DFT results

We ran HSE on P on Ge's site next to interstitial F in diamond-cubic Ge in Fd-3m (in its lowest form at each charge) and found that its lowest principal value of the force dipole tensor at defect charge q = 0 (positive when it dilates the crystal) is 1.0 eV, its intermediate eigenvalue of the elastic dipole tensor in charge state 0 (positive for lattice expansion) is 1.0 eV and its largest principal value of the elastic dipole tensor in charge state 0 (positive for lattice expansion) is 1.9 eV.
We ran HSE on Re substituting for Zr in monoclinic zirconia (energetically preferred configuration in each charge state) (remark: the supercell may bias an open shell's anisotropy; not checked against measurements) and found that its lowest principal value of the force dipole tensor at defect charge q = 0 (positive when it dilates the crystal) is -8.3 eV, its intermediate eigenvalue of the elastic dipole tensor in charge state 0 (positive for lattice expansion) is -1.1 eV and its largest principal value of the elastic dipole tensor in charge state 0 (positive for lattice expansion) is 3.5 eV.
When an Al monovacancy paired with Mg substituting for Al in 2H-aluminum nitride (lowest-energy state along the hop path) is calculated with GGA-PBEsol (remark: the pair may not be bound; a rival form or path lies close; not checked against measurements), the minimum eigenvalue of the elastic dipole tensor P(q = -4), electron chemical potential at the VBM (positive for a defect that expands the host) is -13.0 eV, the median eigenvalue of P_ij for q = -4 and E_F = E_v (positive = lattice expansion) is 33.0 eV and the highest principal component of the elastic dipole tensor, P_max (charge state -4, Fermi level at the valence band maximum, positive for expansion of the host) is 33.7 eV.
We ran HSE on Si substituting for Hf paired with N substituting for O in hafnium oxide (HfO₂) in Pca2₁, no. 29 (energetically preferred configuration in each charge state) (remark: not checked against measurements) and found that its minimum eigenvalue of the elastic dipole tensor P(q = +1), electron chemical potential at the VBM (positive for a defect that expands the host) is -6.7 eV, its median eigenvalue of P_ij for q = +1 and E_F = E_v (positive = lattice expansion) is 2.2 eV and its highest principal component of the elastic dipole tensor, P_max (charge state +1, Fermi level at the valence band maximum, positive for expansion of the host) is 13.0 eV.
When an O monovacancy paired with F substituting for O in ordered Hf₀.₅Zr₀.₅O₂ in Pc, no. 7 (atomically ordered alloy, global-minimum geometry for each charge state q) is calculated with DD-r2SCAN (remark: not checked against measurements), the minimum eigenvalue of the elastic dipole tensor P(q = -3), electron chemical potential at the VBM (positive for a defect that expands the host) is -4.3 eV, the median eigenvalue of P_ij for q = -3 and E_F = E_v (positive = lattice expansion) is 15.3 eV and the highest principal component of the elastic dipole tensor, P_max (charge state -3, Fermi level at the valence band maximum, positive for expansion of the host) is 22.1 eV.
We ran r²SCAN on Y on Si's site in alpha-quartz SiO2 in P3221 (in its lowest form at each charge) (remark: not checked against measurements) and found that its minimum eigenvalue of the elastic dipole tensor P(q = -1), electron chemical potential at the VBM (positive for a defect that expands the host) is 0.5 eV, its median eigenvalue of P_ij for q = -1 and E_F = E_v (positive = lattice expansion) is 6.6 eV and its highest principal component of the elastic dipole tensor, P_max (charge state -1, Fermi level at the valence band maximum, positive for expansion of the host) is 14.5 eV.
We ran r²SCAN on N substituting for O in cuprite cuprous oxide (energetically preferred configuration in each charge state) (remark: the supercell may bias an open shell's anisotropy; not checked against measurements) and found that its lowest principal value of the force dipole tensor at defect charge q = 0 (positive when it dilates the crystal) is -2.2 eV, its intermediate eigenvalue of the elastic dipole tensor in charge state 0 (positive for lattice expansion) is -0.7 eV and its largest principal value of the elastic dipole tensor in charge state 0 (positive for lattice expansion) is -0.4 eV.
When B substituting for C paired with B substituting for C in β-silicon carbide (energetically preferred configuration in each charge state) is calculated with r²SCAN (remark: not checked against measurements), the lowest principal value of the force dipole tensor at defect charge q = 0 (positive when it dilates the crystal) is -4.4 eV, the intermediate eigenvalue of the elastic dipole tensor in charge state 0 (positive for lattice expansion) is 21.0 eV and the largest principal value of the elastic dipole tensor in charge state 0 (positive for lattice expansion) is 21.1 eV.
When substitutional Sn paired with substitutional N in diamond cubic silicon (energetically preferred configuration in each charge state) is calculated with r²SCAN, the minimum eigenvalue of the elastic dipole tensor P(q = +1), electron chemical potential at the VBM (positive for a defect that expands the host) is -8.6 eV, the median eigenvalue of P_ij for q = +1 and E_F = E_v (positive = lattice expansion) is -8.6 eV and the highest principal component of the elastic dipole tensor, P_max (charge state +1, Fermi level at the valence band maximum, positive for expansion of the host) is -6.2 eV.
We ran DD-r2SCAN on a vacancy of N in wurtzite GaN in P63mc (in its lowest form at each charge) (remark: not checked against measurements) and found that its lowest principal value of the force dipole tensor at defect charge q = 0 (positive when it dilates the crystal) is -6.6 eV, its intermediate eigenvalue of the elastic dipole tensor in charge state 0 (positive for lattice expansion) is -4.3 eV and its largest principal value of the elastic dipole tensor in charge state 0 (positive for lattice expansion) is 4.3 eV.
We ran DD-r2SCAN on a native O interstitial paired with Ge substituting for Ga in β-gallium oxide (energetically preferred configuration in each charge state) (remark: not checked against measurements) and found that its minimum eigenvalue of the elastic dipole tensor P(q = +1), electron chemical potential at the VBM (positive for a defect that expands the host) is 2.2 eV, its median eigenvalue of P_ij for q = +1 and E_F = E_v (positive = lattice expansion) is 8.7 eV and its highest principal component of the elastic dipole tensor, P_max (charge state +1, Fermi level at the valence band maximum, positive for expansion of the host) is 16.4 eV.
We ran GGA-PBEsol on a Zn interstitial defect in c-boron nitride (lowest-energy state along the hop path) (remark: a rival form or path lies close; not checked against measurements) and found that its minimum eigenvalue of the elastic dipole tensor P(q = +2), electron chemical potential at the VBM (positive for a defect that expands the host) is 30.1 eV, its median eigenvalue of P_ij for q = +2 and E_F = E_v (positive = lattice expansion) is 40.7 eV and its highest principal component of the elastic dipole tensor, P_max (charge state +2, Fermi level at the valence band maximum, positive for expansion of the host) is 42.5 eV.
When Y substituting for Ge in tetragonal germanium dioxide (energetically preferred configuration in each charge state) is calculated with HSE (remark: the supercell may bias an open shell's anisotropy; not checked against measurements), the minimum eigenvalue of the elastic dipole tensor P(q = +1), electron chemical potential at the VBM (positive for a defect that expands the host) is 23.6 eV, the median eigenvalue of P_ij for q = +1 and E_F = E_v (positive = lattice expansion) is 26.4 eV and the highest principal component of the elastic dipole tensor, P_max (charge state +1, Fermi level at the valence band maximum, positive for expansion of the host) is 37.0 eV.
When interstitial He in MnP-type NiSi in Pnma (in the lowest form on its migration path) is calculated with GGA-PBEsol (remark: not checked against measurements), the lowest eigenvalue of the elastic dipole tensor (positive for lattice expansion) is 6.4 eV, the second-largest principal component of the elastic dipole tensor (positive if the defect expands the lattice) is 8.3 eV and the largest principal value of the elastic dipole tensor (positive for lattice expansion) is 8.3 eV.
When N substituting for O in cubic scandium oxide (energetically preferred configuration in each charge state) is calculated with HSE (remark: the supercell may bias an open shell's anisotropy; not checked against measurements), the lowest principal value of the force dipole tensor at defect charge q = 0 (positive when it dilates the crystal) is 1.2 eV, the intermediate eigenvalue of the elastic dipole tensor in charge state 0 (positive for lattice expansion) is 2.3 eV and the largest principal value of the elastic dipole tensor in charge state 0 (positive for lattice expansion) is 4.6 eV.
We ran HSE on a Si monovacancy paired with Ga substituting for Si in zinc-blende Si₀.₅Ge₀.₅ (atomically ordered alloy, global-minimum geometry for each charge state q) (remark: not checked against measurements) and found that its lowest principal value of the force dipole tensor at defect charge q = 0 (positive when it dilates the crystal) is -12.9 eV, its intermediate eigenvalue of the elastic dipole tensor in charge state 0 (positive for lattice expansion) is -2.5 eV and its largest principal value of the elastic dipole tensor in charge state 0 (positive for lattice expansion) is 2.6 eV.